Calculations on orthorhombic CuRh6Sc5 (Immm) with r²SCAN yield a mean Bader charge (Sc) of 1.56 e, a mean Bader charge (Rh) of -1.29 e and a mean Bader charge (Cu) of -0.06 e.
Calculations on monoclinic O19Ru4Sr7 (C2/m) with r²SCAN yield a mean Bader charge (Sr) of 1.65 e, a mean Bader charge (Ru) of 2.22 e and a mean Bader charge (O) of -1.07 e.
Calculations on monoclinic Ca8In2Pd (C2/m) with r²SCAN yield a mean Bader charge (Ca) of 1.18 e, a mean Bader charge (Pd) of -3.42 e and a mean Bader charge (In) of -3.03 e.
Calculations on triclinic C6H12O14P2Zn (P-1) with r2SCAN+rVV10 yield a mean Bader charge (Zn) of 1.50 e, a mean Bader charge (H) of 0.48 e, a mean Bader charge (C) of 0.72 e, a mean Bader charge (P) of 3.87 e and a mean Bader charge (O) of -1.38 e.
With r²SCAN, we obtain for orthorhombic N4PuSr3 (Fmm2) a mean Bader charge (Sr) of 1.45 e, a mean Bader charge (Pu) of 2.02 e and a mean Bader charge (N) of -1.60 e.
With r²SCAN, we obtain for Ti2NbCu (P4/mmm) a mean Bader charge (Ti) of 0.96 e, a mean Bader charge (Nb) of -0.70 e and a mean Bader charge (Cu) of -1.22 e.
Calculations on Cs2VTe3 (Cmcm) with r2SCAN+rVV10 yield a mean Bader charge (Cs) of 0.77 e, a mean Bader charge (V) of 1.20 e and a mean Bader charge (Te) of -0.92 e.
Calculations on orthorhombic H8KN3 (C2221) with r2SCAN+rVV10 yield a mean Bader charge (K) of 0.85 e, a mean Bader charge (N) of -1.25 e and a mean Bader charge (H) of 0.36 e.
Calculations on tetragonal AgCo2Zr2 (P4/mbm) with r²SCAN yield a mean Bader charge (Zr) of 1.47 e, a mean Bader charge (Co) of -1.07 e and a mean Bader charge (Ag) of -0.80 e.
With r2SCAN+U, we obtain for BaAg2CuF6 (P21/c) a mean Bader charge (Ag) of 0.76 e, a mean Bader charge (Ba) of 1.71 e, a mean Bader charge (Cu) of 1.43 e and a mean Bader charge (F) of -0.78 e.
Calculations on triclinic CoO3V (P-1) with r2SCAN+U yield a mean Bader charge (Co) of 1.44 e, a mean Bader charge (V) of 2.18 e and a mean Bader charge (O) of -1.21 e.
Calculations on Ra2LuBiO6 (Fm-3m) with r²SCAN yield a mean Bader charge (Ra) of 1.62 e, a mean Bader charge (Lu) of 2.19 e, a mean Bader charge (Bi) of 2.58 e and a mean Bader charge (O) of -1.33 e.
Calculations on triclinic C15H14CoN2O4 (P-1) with r2SCAN+rVV10 yield a mean Bader charge (N) of -1.32 e, a mean Bader charge (H) of 0.07 e, a mean Bader charge (Co) of 1.42 e, a mean Bader charge (C) of 0.36 e and a mean Bader charge (O) of -1.27 e.
Calculations on rhombohedral CuPd4YZn2 (R-3m) with r²SCAN yield a mean Bader charge (Y) of 1.74 e, a mean Bader charge (Pd) of -0.66 e, a mean Bader charge (Cu) of 0.22 e and a mean Bader charge (Zn) of 0.34 e.
With r²SCAN, we obtain for cubic Ru7Sb6Ti4 (Im-3m) a mean Bader charge (Ti) of 1.44 e, a mean Bader charge (Ru) of -0.70 e and a mean Bader charge (Sb) of -0.14 e.
With r²SCAN, we obtain for Ba3SrNb2O9 (P63/m) a mean Bader charge (Ba) of 1.60 e, a mean Bader charge (Sr) of 1.62 e, a mean Bader charge (Nb) of 2.78 e and a mean Bader charge (O) of -1.33 e.
Calculations on monoclinic MnTeY3 (P21/m) with r2SCAN+rVV10 yield a mean Bader charge (Y) of 1.14 e, a mean Bader charge (Mn) of -1.66 e and a mean Bader charge (Te) of -1.78 e.
With r²SCAN, we obtain for monoclinic Pd4Rh2W (C2/m) a mean Bader charge (W) of 1.18 e, a mean Bader charge (Rh) of -0.23 e and a mean Bader charge (Pd) of -0.18 e.
Calculations on RbPd2O3 (R-3m) with r²SCAN yield a mean Bader charge (Rb) of 0.87 e, a mean Bader charge (Pd) of 0.97 e and a mean Bader charge (O) of -0.94 e.
Calculations on triclinic CH4O7P2Pu (P-1) with r2SCAN+rVV10 yield a mean Bader charge (Pu) of 2.69 e, a mean Bader charge (H) of 0.36 e, a mean Bader charge (C) of -1.36 e, a mean Bader charge (P) of 3.70 e and a mean Bader charge (O) of -1.45 e.
Calculations on hexagonal InRhZr (P-62m) with r²SCAN yield a mean Bader charge (Zr) of 1.56 e, a mean Bader charge (Rh) of -1.48 e and a mean Bader charge (In) of -0.08 e.
Calculations on Fr3BAsP (Cc) with r2SCAN+rVV10 yield a mean Bader charge (Fr) of 0.74 e, a mean Bader charge (B) of -0.71 e, a mean Bader charge (As) of -1.00 e and a mean Bader charge (P) of -0.51 e.
Calculations on monoclinic GeLa4SnTe2 (P2/m) with r2SCAN+rVV10 yield a mean Bader charge (La) of 1.55 e, a mean Bader charge (Sn) of -1.72 e, a mean Bader charge (Ge) of -1.87 e and a mean Bader charge (Te) of -1.31 e.
Calculations on orthorhombic Ru5Sc6Zn (Immm) with r²SCAN yield a mean Bader charge (Sc) of 1.48 e, a mean Bader charge (Ru) of -1.60 e and a mean Bader charge (Zn) of -0.87 e.